{"compound": "AuPt", "space_group": "No. 123", "method": "PBE", "remark": "doubtful: it includes the strain energy of another functional's geometry", "mixing energy relative to Pt and Au in the Fm-3m structure [meV atom⁻¹]": 76.38}